DFT results

| Crystal | Symmetry | Case | Theory | Remark | Result |
|---|---|---|---|---|---|
| low-density non-crystalline InGaZnO4 (mass density 4.75 g/cm³) | - | Ga atom (bonded to 4 O at 1.80 to 1.93 Å), defect-free, quenched sample 4 | HSE06 on r2SCAN geometries | such values missed their lab check; a learned potential made the glass | ⁷¹Ga quadrupolar coupling constant C_Q 19.2 MHz |
| gaseous Ta(CH3)3Cl2 | - | 10 Pa in 100 Pa of N2 | unimolecular rate theory on CCSD(T)//PBE0-D3(BJ) | the same calculation in ωB97M-V missed its lab check on main-group rates; faster routes may be missing | log₁₀ of the overall single-step unimolecular decomposition rate (s⁻¹) at 100 °C -8.2; log₁₀ of the overall single-step unimolecular decomposition rate (s⁻¹) at 200 °C -3.5; log₁₀ of the overall single-step unimolecular decomposition rate (s⁻¹) at 300 °C -0.4; log₁₀ of the overall single-step unimolecular decomposition rate (s⁻¹) at 400 °C 1.7; temperature needed for one-step unimolecular decomposition at a total rate of 0.01 s⁻¹ 245 °C |
| alpha-alumina | R-3c | Al-site Mn (Mn_Al), in its lowest form at each charge | r2SCAN meta-GGA | the supercell may bias an open shell's anisotropy; not checked against measurements | P_min (q = -1, E_F at VBM), lowest principal value of the elastic dipole tensor P_ij (P > 0 for expansion) 5.2 eV; middle eigenvalue of the elastic dipole tensor, charge state -1, E_F at the valence band maximum (positive for lattice expansion) 16.9 eV; maximum eigenvalue of the elastic dipole tensor P_ij for q = -1 and E_F = E_VBM (positive = expansive) 16.9 eV |
| F2 adsorbed on bare Mo(110) | - | coverage 0.89 per nm², reacted: split into 2 × F (on Mo), 1 F-F bond opened | RPBE | the same calculation in r2SCAN+rVV10 missed its lab check | reaction energy for chemisorption from the gas, with reaction at the surface (negative = exothermic) -7.35 eV |
| amorphous Si3N4 with 4.3 NH2 and 4.3 NH per nm² | - | reaction N-H* + MoCl5 → N-MoCl4* + HCl at a full inhibitor layer of benzotriazole (bound by benzotriazole + NH2* → C6H4N3* + NH3; 3.4 per nm²), 1.16 nm² cell, gas at 10 Pa | transition-state theory on optB88-vdW//r2SCAN+rVV10 | not checked against measurements; a higher saddle may lie on the way; an unconfirmed saddle; its edge-sharing tetrahedra may be unusually reactive; one patch of a glass that a learned potential made; other bonds change too; the by-product is still bonded; the slab has a lower form; with estimated vibrations | log10 of net reaction events per site per second at 250 °C, disregarding competing reactions -18.6; log10 of net reaction events per site per second at 400 °C, disregarding competing reactions -14.9; log10 of net reaction events per site per second at 550 °C, disregarding competing reactions -12.6 |
| amorphous SiO2 with 4.1 Si-CH3 per nm² | - | surface Si atom (bonded to 2 O and C, and to O of the adsorbate; 1.8 Å below the adsorbate-free surface's top heavy atom) beside reacted atomic O (turned into CH3O (with CH3 from the slab, on Si)), coverage 0.69 per nm² | PBEsol ΔSCF on r2SCAN+rVV10 geometries | its lab check passed, but had no case like this; one small patch, and a learned potential made the glass; other products may be lower | Si 2p3/2 binding energy (referenced to the vacuum level of the adsorbate-free surface, calibrated to one measured line) 106.92 eV; E_B(Si 2p3/2) − E_B(substrate Si 2p3/2) -0.91 eV |
| periclase (magnesium oxide) | - | Mg-site Na (Na_Mg), charge -1, no free-carrier scattering, 1e20 defects/cm³ | PBEsol (partly with r2SCAN force constants) + T-matrix and Boltzmann transport | the same calculation in r2SCAN missed its lab check on dopants that give free carriers; the defect's scattering is probably a little low | average phonon-defect scattering rate at 2 THz 0.045 ns⁻¹; average phonon-defect scattering rate at 3 THz 0.25 ns⁻¹; average phonon-defect scattering rate at 4 THz 0.81 ns⁻¹; average phonon-defect scattering rate at 6 THz 4.9 ns⁻¹; average phonon-defect scattering rate at 8 THz 41 ns⁻¹; average phonon-defect scattering rate at 12 THz 82 ns⁻¹ |
| β-Ga2O3 (C2/m) with F on 2.78% of the O sites (1.6×10²¹ cm⁻³) | - | periodic array of neutral dopants, site beside 3 Ga (1 of them tetrahedral), at the undoped r2SCAN lattice, site symmetry m, no spin-orbit coupling | r2SCAN meta-GGA | the same calculation in HSE06 missed its lab check; another form is close in energy, and other methods may prefer it | computed carrier-induced bandgap shift at matched electron density (undoped host, uniform neutralising background) -0.020 eV; increase in the optical gap ΔE_g,opt (undoped host, equal electron density in jellium) 1.356 eV; electron optical mass in the jellium-doped pure host at equal carrier density 0.483 m₀; unscreened plasma frequency of the undoped host with the same number of electrons in a jellium background 2.13 eV |
| diamond cubic silicon | - | complex formed by a substitutional In atom and C at an interstitial site (In_Si–C_i), charge 0, spin 1/2, about Cs symmetry, nucleus: Si with 1 C at 1.83 Å, 3 Si at 2.33 to 2.48 Å and 1 In at 2.74 Å, 1.83 Å from the atom with the most spin | PBEsol on HSE06 geometries | sensitive to the k-mesh | integrated spin magnetization in the atom's Voronoi volume 0.018 electrons |
| freestanding (111)-oriented HfO2 thin film 3 cation layers thick, cut from the ferroelectric orthorhombic Pca2_1 phase | - | polar axis c, bare | r2SCAN+rVV10 | not checked against measurements | mean cation q_Bader (cation layer 1 from the +P face) 2.63 e; mean cation q_Bader (cation layer 2 from the +P face) 2.66 e; mean cation q_Bader (cation layer 3 from the +P face) 2.64 e |
| Si42C10O64 model of amorphous silicon oxycarbide containing 9 at.% carbon and no hydrogen | - | one NH3 molecule, at one cell's lowest site, centred 2.38 Å from the nearest atom of the undisturbed glass, closest contact N to Si 1.97 Å, at rest | r2SCAN+rVV10 | the glass is a bond-switching model; for the intact gas, which may also react with the glass | harmonic vibrational frequency of the guest's highest mode with the glass atoms frozen 3510 cm⁻¹; 2nd highest harmonic frequency of the guest (host atoms fixed) 3480 cm⁻¹; 3rd highest harmonic frequency of the guest (host atoms fixed) 3380 cm⁻¹; 4th highest harmonic frequency of the guest (host atoms fixed) 1640 cm⁻¹; 5th highest harmonic frequency of the guest (host atoms fixed) 1630 cm⁻¹; 6th highest harmonic frequency of the guest (host atoms fixed) 1320 cm⁻¹ |
| clean ruthenium (0001) surface | - | TiBr4 adsorbed, 1.01 nm² cell | optB88-vdW//r2SCAN+rVV10 | not checked against measurements; the adsorbed molecule has a nearly broken bond | molecular adsorption energy, E(surface + molecule) − E(surface) − E(molecule) -3.64 eV |
| tetragonal (P42/nmc) ZrO2 with In on 6.25% of the cation sites and compensating vacancies on 1.56% of the O sites | - | clamped to the polar phase's (001) plane at -2% biaxial strain, in its own lowest orientation, one quasi-random Zr30In2O63 cell | DFT-LDA | not checked against measurements | smallest pseudocubic lattice constant 4.924 Å; intermediate pseudocubic lattice constant 5.071 Å; longest cell edge in the pseudocubic setting 5.108 Å |
| bare NiAl(110) | - | Cl atom (bonded to Al and 2 Ni of the surface) of reacted GeCl4 (split into Cl3Ge (on Al and Ni) and Cl (on Al and Ni)), coverage 1.08 per nm² | PBEsol ΔSCF on r2SCAN+rVV10 geometries | its lab check passed, but had no case like this; other products may be lower | binding energy of the Cl 2p3/2 photoemission line (zero at the Fermi level, calibrated using one measured line) 198.95 eV |
| dissociative electron attachment to gas-phase Re(OH) giving OH⁻ and Re | - | - | PBE0-D3(BJ)//ωB97X-D3(BJ) | not checked against measurements; includes a large, rough spin-orbit shift | thermochemical reaction threshold ΔE(0 K) 2.02 eV |
| t-phase Hf0.5Zr0.5O2 (P42/nmc) with 3.12% Zn (cation-site basis) and 1.56% compensating O vacancies (O-site basis) | - | clamped to the polar phase's (111) plane at -2% biaxial strain, in its own lowest orientation, one quasi-random Zr16Hf15ZnO63 cell | r2SCAN+rVV10 | the tetragonal cell is distorted, and is tetragonal only on average | ECN of Zn 3.7; mean bond length of zinc atoms 1.969 Å; ECN of Hf 6.4; mean bond length of hafnium atoms 2.117 Å; ECN of Zr 6.5; mean bond length of zirconium atoms 2.144 Å |
| substitutional Re on the W site with an adjacent H adatom in freestanding single-layer 2H-WSe2 | - | - | HSE06 hybrid DFT | the same atoms are lower as another defect; a hybrid suits the metal reservoir poorly; not checked against measurements | formation energy when neutral (from hcp Re, H2 gas and bcc W) 2.51 eV |
| monoclinic ZrO2 | P21/c | Cu on Zr's site, charge -2, spin 1/2, about C1 symmetry, nucleus: O with 1 Cu at 1.91 Å and 2 Zr at 1.99 to 2.11 Å, 1.91 Å from the atom with the most spin | HSE06 hybrid DFT | - | p-orbital spin population in the atom's PAW sphere 0.047 electrons |
| V_O near the Si4O5N2/Si(001) interface | - | 0.3 Å into the amorphous Si4O5N2 from interface 1, total charge 0, reaction: Si-Si + H2 → Si-H + H-Si | r2SCAN + transition-state theory with a kT/h prefactor | one path at one site in one model; not checked against measurements | log10(k_forward [s⁻¹]), ZPE included, at 125 °C -4.6; log10(k_forward [s⁻¹]), ZPE included, at 400 °C 2.8; zero-point-corrected log10 of the reverse reaction rate in s⁻¹ at 125 °C -13.9; zero-point-corrected log10 of the reverse reaction rate in s⁻¹ at 400 °C -2.7 |
| gaseous Rh(OH)2⁻ | - | triplet, anion of: dihydroxorhodium | ωB97M-V//ωB97X-D3(BJ) | the singlet is spin-contaminated, so the true gap is probably about twice this | ΔE(triplet → singlet) excluding zero-point energy 0.30 eV |
| gaseous LaCl2(NHMe) | - | name: dichloro(methylamido)lanthanum | binary-encounter-Bethe (BEB) theory on Hartree-Fock orbitals with an ωB97M-V threshold | not checked against measurements; Hartree-Fock's electronic state may differ from DFT's | electron-impact TICS at 70 eV 16.6 Å²; electron-impact TICS at 100 eV 16.0 Å²; electron-impact TICS at 200 eV 12.5 Å²; electron-impact TICS at 500 eV 7.22 Å²; electron-impact TICS at 1000 eV 4.34 Å² |
| a-TiO2 with an OH site density of 4.1 sites/nm² | - | reaction O-H* + RuCp2 → O-Ru(C5H5)* + CpH (RuCp2 = bis(cyclopentadienyl)ruthenium), 1.46 nm² cell | rev-vdW-DF2//r2SCAN+rVV10 | not checked against measurements; one patch of a glass that a learned potential made | final-state energy with products adsorbed, relative to reactants at infinite separation 0.53 eV; reaction energy to the fully separated products, referenced to the separated reactants 0.99 eV; energy of desorption of the volatile product 0.46 eV |
| the aqueous cleavage of the Si-N bond of Si(OSiH3)2(NH2)-NHSiH3 (a cluster model of silicon oxynitride) by water | - | 3 further explicit waters, in pure water, associative path | ωB97M-V/SMD//B3LYP-D4 | this method missed its lab check; ωB97M-V's Si-N barriers are far below those from measured etch rates | ΔE‡_elec(gas) contribution to ΔG‡ (25 °C) 32.3 kJ/mol; continuum solvation contribution to the Gibbs energy of activation at 25 °C -10.7 kJ/mol; zero-point vibrational energy (ZPVE) contribution to the Gibbs energy of activation at 25 °C 6.6 kJ/mol; thermal enthalpy term in the activation free energy at 25 °C -9.6 kJ/mol; -TΔS term in the Gibbs free energy barrier at 25 °C 68.2 kJ/mol |
| W5Si3 | I4/mcm | Si vacancy, site of multiplicity 8 and symmetry m.2m | PBEsol + dilute-defect thermodynamics | the same calculation in r2SCAN missed its lab check on diffusion in compounds | apparent defect formation energy at 300 °C, stoichiometric composition 1.67 eV; apparent defect formation energy at 300 °C, 0.2 at.% excess Si 2.62 eV; apparent defect formation energy at 300 °C, 0.2 at.% excess W 1.31 eV |
| clean GaN(10-10) surface | - | surface Ga atom (bonded to 3 N, and to C of the adsorbate; 0.2 Å above the adsorbate-free surface's top heavy atom) beside reacted InMe3 (split into CH3In (on Ga and N), CH3 (on N) and CH3 (on Ga)), coverage 1.01 per nm² | PBEsol ΔSCF on r2SCAN+rVV10 geometries | its lab check passed, but had no case like this; other products may be lower | E_B(Ga 2p3/2) − E_B(substrate Ga 2p3/2) -0.50 eV |
| aqueous cleavage of the Si-H bond of Si(OSiH3)3-H (a cluster model of silicon's native oxide) by HF with HCl | - | 3 further explicit waters, etchant at 1 mol/L, its parts already together, associative path | PBE0-D3(BJ)/SMD//B3LYP-D4 | this method missed its lab check | free energy of activation ΔG_act (25 °C, max. rise from reactants or any prior minimum) 97.2 kJ/mol; log10 of the Eyring rate constant per bond (s⁻¹) at 25 °C and 1 M preassociated etchant -4.2 |
| gas-phase reaction GeMe3(NiPr2) → GeHMe3 + iPrN=CMe2 | - | - | r2SCAN-D4//PBE0-D3(BJ) | not checked against measurements | H_TS − H_reactants at 298 K, single step 271.2 kJ/mol |
| HfSiO4 | I41/amd | interstitial H, charge -1, atom: Si with 1 H at 1.60 Å and 4 O at 1.66 to 1.72 Å, 1.6 Å from the defect | r2SCAN meta-GGA | - | Si Bader charge q (ground state) 3.16 e; shift in the QTAIM atomic charge of Si from its value in the defect-free crystal -0.03 e |
| 4H-silicon carbide | P63mc | C-site Cu (Cu_C), 4H polytype, quasi-cubic (k) C site, charge +3, Cu relaxed off the site | r2SCAN meta-GGA | - | Cu off-centering distance d_off 0.53 Å |